Calculated properties

ωB97M-V/C-PCM//B3LYP-D4 predicts that the reaction SiH(SiH3)F-SiH3 + NH2O⁻ (Si-Si cleavage, aqueous, Si cluster model) (3 extra explicit H2O, [etchant] = 1 M, associative pathway) (remark: this method missed its lab check; in ωB97M-V/SMD it lies below a neighboring minimum, so is no barrier from that side) has a ΔG_TS4 relative to the sum of the isolated reactants (H transfer, T = 25 °C) of -2.3 kJ mol⁻¹.
ωB97M-V/SMD//B3LYP-D4 predicts that aqueous Si-Ge scission with HF2⁻ as the etching species (SiH2(GeH3)-GeH3 cluster for SiGe) (4 extra explicit H2O, [etchant] = 1 M, associative pathway) (remark: this method missed its lab check; in ωB97M-V/SMD it lies below a neighboring minimum, so is no barrier from that side) has a ΔG_TS4 relative to the sum of the isolated reactants (H transfer, T = 25 °C) of 59.6 kJ mol⁻¹.
PBE0-D3(BJ)/SMD//B3LYP-D4 predicts that the wet chemical oxidation of the Cd-S bond in CdS (cluster model Cd(OH)(H2O)2-SH) by aqueous Br2 (1 M etchant, +3 explicit H2O, multi-step oxidation) (remark: this method missed its lab check; includes the metal's uptake of water; the metal may hold too few waters) has a Gibbs energy of the fourth transition state relative to the separated reactants (Cd-O forms and Cd-S breaks, 25 °C) of -123.8 kJ/mol and a Gibbs free energy change from the separated reactants to the product complex at 25 °C of -161.8 kJ mol⁻¹.
r2SCAN-D4/SMD//B3LYP-D4 gives Si–O bond cleavage in Si(OSiH3)F2-OSiH3 (a cluster model of SiO2) by F⁻ in aqueous solution (4 extra explicit H2O, [etchant] = 1 M, associative pathway) (remark: this method missed its lab check; in ωB97M-V/SMD it lies below a neighboring minimum, so is no barrier from that side) a ΔG(TS4) vs. separated reactants (Si–O cleavage, 25 °C) of 19.8 kJ mol⁻¹.
r2SCAN-D4/SMD//B3LYP-D4 predicts that H3PO4-induced splitting of SiF3-OSi(OH)3 (SiO2 model cluster) at its Si–O bond under aqueous conditions (4 extra explicit H2O, [etchant] = 1 M, associative pathway) (remark: this method missed its lab check; in ωB97M-V/SMD it lies below a neighboring minimum, so is no barrier from that side) has a ΔG_TS4 relative to the sum of the isolated reactants (H transfer, T = 25 °C) of 25.2 kJ mol⁻¹.
ωB97M-V/C-PCM//B3LYP-D4 predicts that the aqueous cleavage of the Si-O bond of Si(OH)F2-OSiH3 (a cluster model of SiO2) by F⁻ (4 further explicit waters, etchant at 1 mol/L, associative path) (remark: this method missed its lab check; in ωB97M-V/SMD it lies below a neighboring minimum, so is no barrier from that side) has a ΔG_TS4 relative to the sum of the isolated reactants (H transfer, T = 25 °C) of 37.5 kJ mol⁻¹.
PBE0-D3(BJ)/SMD//B3LYP-D4 predicts that neutral hydrolysis of the Si–O bond in the Zr silicate model cluster SiF3-OZr(OH)3 in water (3 additional explicit water molecules, pure water, associative mechanism) (remark: this method missed its lab check; in ωB97M-V/SMD it lies below a neighboring minimum, so is no barrier from that side; includes the metal's uptake of water; the metal may hold too few waters; forms with a further bridge, which can be much lower, were left out) has a ΔG_TS4 relative to the sum of the isolated reactants (H transfer, T = 25 °C) of -8.5 kJ mol⁻¹.
ωB97M-V/C-PCM//B3LYP-D4 predicts that the reaction SiF3-Si(OH)3 + HF2⁻ (Si-Si cleavage, aqueous, Si cluster model) (3 extra explicit H2O, [etchant] = 1 M, associative pathway) (remark: this method missed its lab check) has a Gibbs energy ΔG of the 2-fold H-transfer transition state TS4 referenced to the separate reactants at 25 °C of 34.9 kJ mol⁻¹ and a Gibbs free energy change from the separated reactants to the product complex at 25 °C of -185.5 kJ mol⁻¹.
ωB97M-V/C-PCM//B3LYP-D4 gives H3PO4-facilitated water attack on cluster-modeled SiCN (SiF3-NHCH3) with Si-N bond rupture in an aqueous medium (3 extra explicit H2O, [etchant] = 1 M, associative pathway) (remark: this method missed its lab check) a Gibbs free energy of TS4 (Si–O cleavage and H transfer) relative to the separated reactants at 25 °C of -13.0 kJ mol⁻¹, a G(INT4, adduct) − G(separated reactants) at 25 °C of -47.9 kJ mol⁻¹, a ΔG of TS5 (Si–N cleavage) vs. separated reactants at 25 °C of -7.5 kJ mol⁻¹ and a Gibbs free energy change from the separated reactants to the product complex at 25 °C of -65.3 kJ mol⁻¹.
PBE0-D3(BJ)/SMD//B3LYP-D4 gives the wet chemical oxidation of the In-As bond in InAs (cluster model In(OH)2(H2O)-AsH2) by aqueous H2O2 (stepwise oxidation, etchant concentration 1 mol/L, no extra explicit H2O) (remark: this method missed its lab check; includes the metal's uptake of water; the metal may hold too few waters) a ΔG(TS4) vs. separated reactants (In–As cleavage, 25 °C) of -223.1 kJ mol⁻¹ and a Gibbs free energy change from the separated reactants to the product complex at 25 °C of -245.2 kJ mol⁻¹.
LC-ωPBE-D3(BJ)/SMD//B3LYP-D4 predicts that Si–O bond cleavage in SiF3-OSiH3 (a cluster model of SiO2) by F⁻ in aqueous solution (with 1 more explicit water and 1 M etchant, adduct-forming associative path) (remark: this method missed its lab check; with so few waters the separated reactants lie too high, so the etchant seems too reactive) has a ΔG(TS4) vs. separated reactants (Si–O cleavage, 25 °C) of -25.9 kJ mol⁻¹ and a Gibbs free energy change from the separated reactants to the product complex at 25 °C of -58.4 kJ mol⁻¹.
DLPNO-CCSD(T)/CBS//B3LYP-D4 plus ωB97M-V/SMD solvation gives the aqueous cleavage of the Si-N bond of SiF3-NHSiH3 (a cluster model of silicon nitride) by HF (1 further explicit water, etchant at 1 mol/L, associative path) (remark: this method missed its lab check; no saddle was found, so a constrained structure stands in for it) a ΔG(TS4) vs. separated reactants (Si–N cleavage, 25 °C) of 10.4 kJ mol⁻¹.
LC-ωPBE-D3(BJ)/SMD//B3LYP-D4 gives H3O⁺-mediated Si–O bond hydrolysis in Si(OH)2F–OSi(OH)3 (SiO2 cluster model) in aqueous solution (with 1 more explicit water and 1 M etchant, adduct-forming associative path) (remark: this method missed its lab check; no saddle was found, so a constrained structure stands in for it; in ωB97M-V/SMD it lies below a neighboring minimum, so is no barrier from that side; with so few waters the separated reactants lie too high, so the etchant seems too reactive) a ΔG(TS4) vs. separated reactants (Si–O cleavage, 25 °C) of 87.6 kJ mol⁻¹.
PBE0-D3(BJ)/SMD//B3LYP-D4 predicts that the SiH2-Si + NH2O⁻ reaction in water (Si–Si cleavage, (100)-like edge of the H-capped Si10 cage) (3 extra explicit H2O, [etchant] = 1 M, associative pathway) (remark: this method missed its lab check) has a ΔG_TS4 relative to the sum of the isolated reactants (H transfer, T = 25 °C) of 59.2 kJ mol⁻¹ and a Gibbs free energy change from the separated reactants to the product complex at 25 °C of -22.2 kJ mol⁻¹.
r2SCAN-D4/SMD//B3LYP-D4 predicts that the aqueous cleavage of the Si-N bond of Si(SiH3)2(NH2)-NHSiH3 (a cluster model of silicon-rich nitride) by water (helped by H3PO4) (3 extra explicit H2O, [etchant] = 1 M, associative pathway) (remark: this method missed its lab check; in ωB97M-V/SMD it lies below a neighboring minimum, so is no barrier from that side) has a ΔG_TS4 relative to the sum of the isolated reactants (H transfer, T = 25 °C) of -9.3 kJ mol⁻¹.
ωB97M-V/SMD//B3LYP-D4 gives HF-induced splitting of SiF3-NHCH3 (SiCN model cluster) at its Si–N bond under aqueous conditions (3 extra explicit H2O, [etchant] = 1 M, associative pathway) (remark: this method missed its lab check) a G(TS4) − G(separated reactants), Si-N breaks, 3 H transfers, 25 °C of -8.9 kJ mol⁻¹ and a Gibbs free energy change from the separated reactants to the product complex at 25 °C of -106.9 kJ mol⁻¹.
LC-ωPBE-D3(BJ)/SMD//B3LYP-D4 gives the reaction in which HF2⁻, accompanied by NH4⁺, splits the Si–N bond of the silicon nitride model fragment Si(NHSiH3)(NH2)2-NHSiH3 in an aqueous medium (explicit solvation by 3 extra waters, 1 molar etchant in preassociated form, associative channel) (remark: this method missed its lab check; in ωB97M-V/SMD it lies below a neighboring minimum, so is no barrier from that side) a ΔG_TS4 relative to the sum of the isolated reactants (H transfer, T = 25 °C) of -23.8 kJ mol⁻¹.
DLPNO-CCSD(T)/CBS//B3LYP-D4 plus ωB97M-V/SMD solvation predicts that the reaction of SiF3-NHSiH3 (Si3N4 cluster model) with two HF in water to break the Si–N bond (explicit solvation by 3 extra waters, 1 molar etchant in preassociated form, associative channel) (remark: this method missed its lab check; no saddle was found, so a constrained structure stands in for it) has a ΔG(TS4) vs. separated reactants (Si–N cleavage, 25 °C) of -22.5 kJ mol⁻¹.
ωB97M-V/SMD//B3LYP-D4 predicts that the silicon nitride wet-etch step in which aqueous HF with H3PO4 breaks the Si-N bond of the model cluster Si(NH2)2(OH)-NH2 (explicit solvation by 3 extra waters, 1 molar etchant in preassociated form, associative channel) (remark: this method missed its lab check) has a Gibbs free energy of TS4 (Si–O bond formation) relative to the separated reactants at 25 °C of -54.9 kJ mol⁻¹, a G(fifth intermediate, adduct) − G(separated reactants) at 25 °C of -96.9 kJ mol⁻¹, a Gibbs free energy of intermediate 6 (adduct) relative to the separated reactants at 25 °C of -139.7 kJ mol⁻¹, a ΔG‡ of the Si-N bond-breaking transition state TS6 with respect to the separated reactants at 25 °C of -104.1 kJ mol⁻¹ and a Gibbs free energy change from the separated reactants to the product complex at 25 °C of -140.7 kJ mol⁻¹.
PBE0-D3(BJ)/SMD//B3LYP-D4 gives the aqueous cleavage of the Si-N bond of Si(NHSiH3)F2-NHSiH3 (a cluster model of silicon nitride) by HF (3 further explicit waters, etchant at 1 mol/L, associative path) (remark: this method missed its lab check) a ΔG(TS4) vs. separated reactants (Si–N cleavage, 25 °C) of 17.0 kJ mol⁻¹.
ωB97M-V/C-PCM//B3LYP-D4 gives the aqueous cleavage of the Si-O bond of SiF-O at a corner of the prism Si6O9, on the edge between its two triangles, whose other corners bear H (a cluster model of SiO2) by H3PO4 (3 extra explicit H2O, [etchant] = 1 M, associative pathway) (remark: this method missed its lab check; the vibrations don't confirm a saddle) a ΔG(TS4) vs. separated reactants (Si–O cleavage, 25 °C) of 65.2 kJ mol⁻¹.